First-principles data

Substitutional nitrogen on the oxygen site in B4 OZn (charge +2, spin 1/2, about Cs symmetry, nucleus: Zn with 4 O at 1.92 to 2.00 Å, 2.68 Å from the atom with the most spin) was studied in HSE06 (remark: this charge is never the stable one; the isotropic part lacks core polarization), where its a_iso(⁶⁷Zn) equals -5.40 MHz and its axial hyperfine parameter b(⁶⁷Zn) (where A∥ = a + 2b) equals -0.43 MHz.